Calculated properties

Within harmonic transition-state theory on r2SCAN+rVV10//rev-vdW-DF2, CH$_3$CH(CH$_2$)CH$_3$(ads) → CH$_3$C(CH$_2$)CH$_3$(ads) + H(ads) on θ-CuAl$_2$(001) (Al termination, N precoverage 8.2 nm⁻²) (1.46 nm² cell) (remark: the same calculation in rev-vdW-DF2 missed its lab check on clean surfaces' barriers; the surface itself rearranges; the layer rearranges into a higher form than its reference, and a lower one may exist; the layer has a lower arrangement that the search missed; the search may have missed a lower arrangement of the layer; may include a further rebuilding of the surface) is found to have a log₁₀ of the forward rate constant k$_f$ (s⁻¹) at 200 °C of 4.6, a log₁₀ of the forward rate constant k$_f$ (s⁻¹) at 300 °C of 6.0 and a log₁₀ of the forward rate constant k$_f$ (s⁻¹) at 400 °C of 7.1. Within LAK on r2SCAN geometries, an In atom (bonded to 6 O; 3.49 Å from the defect) at an O vacancy holding one H (charge +1; as H on metal; the missing O was bonded to 1 In, 1 Ga and 1 Zn; nearest metals Ga at 1.7 Å, Zn at 1.8 Å, In at 2.3 Å, Zn at 3.4 Å and In at 3.5 Å) in amorphous In-Ga-Zn oxide (In:Ga:Zn = 5:1:3) (remark: such values missed their lab check, which had only other elements; a learned potential made the glass) is found to have a ¹¹⁵In NQCC (C_Q) of -137 MHz. Within r2SCAN, antipolar orthorhombic (Pbca) Hf0.5Zr0.5O2 with Y on 6.25% of the cation sites and Ta on 6.25% of the cation sites (clamped to the polar phase's (001) plane at -2% biaxial strain, in its own lowest orientation, one quasi-random Hf14Zr14Y2Ta2O64 cell) (remark: not checked against measurements) is found to have a minimum pseudocubic lattice parameter of 4.960 Å, a second-longest pseudocubic lattice parameter of 5.167 Å and a largest pseudocubic lattice parameter of 5.259 Å. A surface O atom (bonded to Si, and to Co of the adsorbate; 0.3 Å below the adsorbate-free surface's top heavy atom) beside the adsorbed product of the step O-Co(C5H5)* + H2S → O-Co(SH)* + CpH (earlier: CoCp2 binds at O-H and loses Cp as CpH) on (101) surface of α-cristobalite SiO$_2$ with a single-silanol density of 4.9 nm⁻² (coverage 0.61 per nm²) was studied in PBEsol ΔSCF on r2SCAN+rVV10 geometries (remark: its lab check passed, but had no case like this; the product may have lower forms), where its E$_B$(O 1s) (adsorbate-free surface E$_{vac}$ = 0, calibrated to one experimental line) equals 536.14 eV and its E$_B$(O 1s) − E$_B$(substrate O 1s) equals -1.80 eV.